First-principles data

We ran rev-vdW-DF2 on beta-SnS (Cmcm) (-0.8% uniaxial strain along [010]) and found that its onset of strong absorption (10 per μm) is 1.262 eV, its reflectance at 589 nm is 55.47 %, its refractive index at 589 nm is 5.261, its extinction coefficient at 589 nm is 2.838, its refractive index at 193 nm is 0.951 and its extinction coefficient at 193 nm is 2.021. In experiments on unstrained SnS (orthorhombic), the refractive index is 3.6 (single crystal, infrared, extrapolated to zero wavelength, excluding lattice and free-carrier parts, infrared reflection). When Ba3PbO4 (Amm2) is calculated with Hartree-Fock, the onset of strong absorption (10 per μm) is 9.571 eV, the reflectance at 589 nm is 7.427 %, the refractive index at 589 nm is 1.749, the extinction coefficient at 589 nm is 0.000, the refractive index at 193 nm is 1.890 and the extinction coefficient at 193 nm is 0.000. When cubic AlLaO3 (Pm-3m) is calculated with RS-DDH (remark: doubtful: the result may have an error that comes from the set-up or the analysis), the onset of strong absorption (10 per μm) is 6.426 eV, the reflectance at 589 nm is 11.38 %, the refractive index at 589 nm is 2.018, the extinction coefficient at 589 nm is 0.000, the refractive index at 193 nm is 2.708 and the extinction coefficient at 193 nm is 0.142. Measurements on AlLaO3 (phase not stated) find a refractive index of 4.98 (at 299792 nm, at 1 THz). When trigonal Al6NP4As (P3m1) (under 4 GPa pressure) is calculated with DFT (PBEsol), the onset of strong absorption (10 per μm) is 3.277 eV, the reflectance at 589 nm is 28.58 %, the refractive index at 589 nm is 3.291, the extinction coefficient at 589 nm is 0.137, the refractive index at 193 nm is 1.582 and the extinction coefficient at 193 nm is 2.759. When RbMgBiCl6 (P312) (at 1.5 GPa) is calculated with r²SCAN0, the onset of strong absorption (10 per μm) is 6.093 eV, the reflectance at 589 nm is 7.777 %, the refractive index at 589 nm is 1.774, the extinction coefficient at 589 nm is 0.000, the refractive index at 193 nm is 2.616 and the extinction coefficient at 193 nm is 0.877. When orthorhombic Zr3SnPb2O9 (Cmmm) is calculated with GW (G0W0@r²SCAN), the onset of strong absorption (10 per μm) is 3.717 eV, the reflectance at 589 nm is 19.80 %, the refractive index at 589 nm is 2.603, the extinction coefficient at 589 nm is 0.000, the refractive index at 193 nm is 2.488 and the extinction coefficient at 193 nm is 1.847. We ran r²SCAN+D3(BJ) on C5N4 (R3c) and found that its onset of strong absorption (10 per μm) is 6.425 eV, its reflectance at 589 nm is 7.657 %, its refractive index at 589 nm is 1.765, its extinction coefficient at 589 nm is 0.000, its refractive index at 193 nm is 2.677 and its extinction coefficient at 193 nm is 0.143. When PdGeO3 (C2/m) is calculated with r²SCAN+rVV10, the onset of strong absorption (10 per μm) is 4.156 eV, the reflectance at 589 nm is 17.11 %, the refractive index at 589 nm is 2.399, the extinction coefficient at 589 nm is 0.153, the refractive index at 193 nm is 1.510 and the extinction coefficient at 193 nm is 1.271. We ran DD-RSH-CAM on CaTiAs2O8 (P-3) and found that its onset of strong absorption (10 per μm) is 6.245 eV, its reflectance at 589 nm is 8.805 %, its refractive index at 589 nm is 1.844, its extinction coefficient at 589 nm is 0.000, its refractive index at 193 nm is 2.594 and its extinction coefficient at 193 nm is 0.241. We ran hybrid DFT (HSE06) on orthorhombic Sc2GaN3 (Imm2) and found that its onset of strong absorption (10 per μm) is 4.642 eV, its reflectance at 589 nm is 17.48 %, its refractive index at 589 nm is 2.437, its extinction coefficient at 589 nm is 0.000, its refractive index at 193 nm is 2.935 and its extinction coefficient at 193 nm is 1.725. When tetragonal ordered Hg0.2Mg0.8S (I-4) is calculated with DFT (PBEsol), the onset of strong absorption (10 per μm) is 3.206 eV, the reflectance at 589 nm is 18.87 %, the refractive index at 589 nm is 2.536, the extinction coefficient at 589 nm is 0.001, the refractive index at 193 nm is 2.071 and the extinction coefficient at 193 nm is 1.566. We ran DD-RSH-CAM on wolframite InTaO4 (P2/c) (+2% biaxial strain in the (010) plane, other dimensions held) and found that its onset of strong absorption (10 per μm) is 6.367 eV, its reflectance at 589 nm is 11.10 %, its refractive index at 589 nm is 1.999, its extinction coefficient at 589 nm is 0.000, its refractive index at 193 nm is 2.807 and its extinction coefficient at 193 nm is 0.191. We ran hybrid DFT (HSE06) on CaZrPb2O6 (F-43m) and found that its onset of strong absorption (10 per μm) is 4.911 eV, its reflectance at 589 nm is 13.61 %, its refractive index at 589 nm is 2.169, its extinction coefficient at 589 nm is 0.000, its refractive index at 193 nm is 2.259 and its extinction coefficient at 193 nm is 1.310. We ran DFT (r2SCAN) on 4H-ZnS (under biaxial strain of +1% in the (11-20) plane) and found that its onset of strong absorption (10 per μm) is 4.140 eV, its reflectance at 589 nm is 18.22 %, its refractive index at 589 nm is 2.489, its extinction coefficient at 589 nm is 0.000, its refractive index at 193 nm is 2.948 and its extinction coefficient at 193 nm is 1.948. Measurements on unstrained ZnS (phase not stated) find a refractive index of 2.36 (optical region). When tetragonal Sn2CaSrO6 (P4/mmm) is calculated with GW (G0W0@r²SCAN), the onset of strong absorption (10 per μm) is 5.783 eV, the reflectance at 589 nm is 8.973 %, the refractive index at 589 nm is 1.855, the extinction coefficient at 589 nm is 0.000, the refractive index at 193 nm is 2.140 and the extinction coefficient at 193 nm is 0.187. When rhombohedral Tl2SrBaI6 (R3) is calculated with hybrid DFT (HSE06), the onset of strong absorption (10 per μm) is 4.546 eV, the reflectance at 589 nm is 11.26 %, the refractive index at 589 nm is 2.010, the extinction coefficient at 589 nm is 0.000, the refractive index at 193 nm is 1.695 and the extinction coefficient at 193 nm is 1.559. We ran hybrid DFT (HSE06) on orthorhombic TaLu2LaO7 (Cmcm) (under biaxial strain of +0.75% in the (001) plane) and found that its onset of strong absorption (10 per μm) is 5.859 eV, its reflectance at 589 nm is 11.80 %, its refractive index at 589 nm is 2.047, its extinction coefficient at 589 nm is 0.000, its refractive index at 193 nm is 2.782 and its extinction coefficient at 193 nm is 0.611. We ran hybrid DFT (HSE06) on orthorhombic MgNa2IBr3 (Immm) (under 1.5 GPa pressure) and found that its onset of strong absorption (10 per μm) is 5.645 eV, its reflectance at 589 nm is 7.831 %, its refractive index at 589 nm is 1.777, its extinction coefficient at 589 nm is 0.000, its refractive index at 193 nm is 2.318 and its extinction coefficient at 193 nm is 0.352. When tetragonal ordered Sr0.5Ca0.5Se2 (P4/nbm) is calculated with DFT (r2SCAN), the onset of strong absorption (10 per μm) is 2.405 eV, the reflectance at 589 nm is 26.32 %, the refractive index at 589 nm is 3.103, the refractive index at 193 nm is 2.320 and the extinction coefficient at 193 nm is 1.486. We ran PBE0 on HfZrSnS3Se3 (Cm) (on the lattice of HfZrTiS3Se3) and found that its onset of strong absorption (10 per μm) is 2.610 eV, its reflectance at 589 nm is 29.39 %, its refractive index at 589 nm is 3.367, its refractive index at 193 nm is 2.903 and its extinction coefficient at 193 nm is 1.474. When monoclinic K2RbFrCl4 (P2/m) is calculated with SCAN+rVV10, the onset of strong absorption (10 per μm) is 6.252 eV, the reflectance at 589 nm is 5.650 %, the refractive index at 589 nm is 1.624, the extinction coefficient at 589 nm is 0.000, the refractive index at 193 nm is 1.994 and the extinction coefficient at 193 nm is 0.214. When hexagonal LaF3 (P6_3/mmc) (+2% [0001] uniaxial strain, lateral dimensions fixed) is calculated with QSGW, the onset of strong absorption (10 per μm) is 12.98 eV, the reflectance at 589 nm is 4.310 %, the refractive index at 589 nm is 1.524, the extinction coefficient at 589 nm is 0.000, the refractive index at 193 nm is 1.574 and the extinction coefficient at 193 nm is 0.000. When unstrained LaF3 (P-3c1) is measured, the refractive index is 1.601 (single crystal, at 632.8 nm, 300 K). When monoclinic BiAlO3 (C2/m) ((001) in-plane biaxial strain of +2%, no out-of-plane cell relaxation) is calculated with DFT (PBEsol), the onset of strong absorption (10 per μm) is 3.277 eV, the reflectance at 589 nm is 19.37 %, the refractive index at 589 nm is 2.572, the extinction coefficient at 589 nm is 0.000, the refractive index at 193 nm is 1.888 and the extinction coefficient at 193 nm is 1.533. We ran DFT (PBEsol) on tetragonal ZrBaO3 (I4/mcm) (+6.75% shear, axes [100] and [001]) and found that its onset of strong absorption (10 per μm) is 3.961 eV, its reflectance at 589 nm is 16.20 %, its refractive index at 589 nm is 2.347, its extinction coefficient at 589 nm is 0.000, its refractive index at 193 nm is 2.205 and its extinction coefficient at 193 nm is 1.492. We ran SCAN0 on orthorhombic BaSiO3 and found that its onset of strong absorption (10 per μm) is 8.470 eV, its reflectance at 589 nm is 5.720 %, its refractive index at 589 nm is 1.629, its extinction coefficient at 589 nm is 0.000, its refractive index at 193 nm is 1.775 and its extinction coefficient at 193 nm is 0.000. When it is measured, the refractive index is 1.67. We ran DD-r²SCANH on InSeO3H (P-1) and found that its onset of strong absorption (10 per μm) is 5.404 eV, its reflectance at 589 nm is 9.944 %, its refractive index at 589 nm is 1.921, its extinction coefficient at 589 nm is 0.000, its refractive index at 193 nm is 2.419 and its extinction coefficient at 193 nm is 0.498. When hexagonal VTaNa2S4 (P-6) is calculated with DFT (PBEsol), the onset of strong absorption (10 per μm) is 1.304 eV, the reflectance at 589 nm is 38.59 %, the refractive index at 589 nm is 2.842, the refractive index at 193 nm is 2.054 and the extinction coefficient at 193 nm is 1.766. When rhombohedral ZrPbO3 (R3c) is calculated with DFT (PBEsol), the onset of strong absorption (10 per μm) is 3.711 eV, the reflectance at 589 nm is 20.78 %, the refractive index at 589 nm is 2.675, the extinction coefficient at 589 nm is 0.000, the refractive index at 193 nm is 2.380 and the extinction coefficient at 193 nm is 2.125. Measurements on ZrPbO3 (Pbam) find a refractive index of 2.16 (at 589 nm, least principal value). We ran r²SCAN+D3(BJ) on SiCl3 (R-3) and found that its onset of strong absorption (10 per μm) is 5.721 eV, its reflectance at 589 nm is 7.595 %, its refractive index at 589 nm is 1.761, its extinction coefficient at 589 nm is 0.000, its refractive index at 193 nm is 1.866 and its extinction coefficient at 193 nm is 0.441. When BSe (Fmm2) is calculated with DFT (r2SCAN), the onset of strong absorption (10 per μm) is 3.688 eV, the reflectance at 589 nm is 22.00 %, the refractive index at 589 nm is 2.767, the extinction coefficient at 589 nm is 0.000, the refractive index at 193 nm is 2.506 and the extinction coefficient at 193 nm is 2.673. We ran SCAN on tetragonal HgCdTl4Si2Te8 (P-42m) and found that its onset of strong absorption (10 per μm) is 1.629 eV, its reflectance at 589 nm is 38.59 %, its refractive index at 589 nm is 4.066, its refractive index at 193 nm is 1.237 and its extinction coefficient at 193 nm is 2.197. When rhombohedral CaSbO3 (R-3) (+4.5% shear, axes [11-20] and [0001]) is calculated with PBE0, the onset of strong absorption (10 per μm) is 3.820 eV, the reflectance at 589 nm is 13.85 %, the refractive index at 589 nm is 2.186, the extinction coefficient at 589 nm is 0.000, the refractive index at 193 nm is 2.444 and the extinction coefficient at 193 nm is 0.613.